Formula; Space group; Functional; Result
tetragonal Mg2Ir2AgZn5; P4/mbm; DFT-r2SCAN; "bare intraband plasma frequency ħω_p 3.71 eV; unscreened plasma energy (minimum over polarisation directions) 3.15 eV; lowest plasmon energy 14.05 eV; localized surface plasmon resonance quality factor −ε1/ε2 at 633 nm 0.42; fraction of incident sunlight absorbed by an opaque specimen 36 %; visible light transmission (VLT) through a 10 nm film 30 %"
monoclinic Na3RuO4; C2/m; DFT-r2SCAN; "average partial charge on sodium by Bader partitioning 0.87 e; average partial charge on ruthenium by Bader partitioning 2.03 e; average partial charge on oxygen by Bader partitioning -1.16 e"
MgPd2Ga; Fm-3m; DFT-r2SCAN; "stiffness coefficient c11 151 GPa; stiffness coefficient c12 127 GPa; stiffness coefficient c44 69.0 GPa"
hexagonal Zr2CrB6; P6/mmm; DFT-r2SCAN; "nearest-neighbour B–B distance 1.76 Å; shortest Cr–B bond length 2.46 Å; shortest Zr–B bond length 2.50 Å"
hexagonal Hf2FeAl3; P63/mmc; DFT-r2SCAN; "max. atomic-sphere spin moment ms 2.42 μB; energy of the lowest competing magnetic order relative to the lowest altermagnetic order -52 meV per magnetic atom"
Sc3NiIn5; P-62m; DFT-r2SCAN; theoretical band gap 0.00 eV
hexagonal LaMgAl4; P6/mmm; DFT-r2SCAN; "bare intraband plasma frequency ħω_p 4.49 eV; unscreened plasma energy (minimum over polarisation directions) 2.54 eV; lowest plasmon energy 13.38 eV; localized surface plasmon resonance quality factor −ε1/ε2 at 633 nm 0.44; fraction of incident sunlight absorbed by an opaque specimen 31 %; visible light transmission (VLT) through a 10 nm film 19 %"
monoclinic KTaOI4; C2; r2SCAN+rVV10; "E_above_hull 19 meV/atom; cohesive energy of the solid 3.93 eV per atom; volumetric mass density 5.46 g/cc; formation energy E_f calculated with spin–orbit coupling (SOC) -1.358 eV per atom"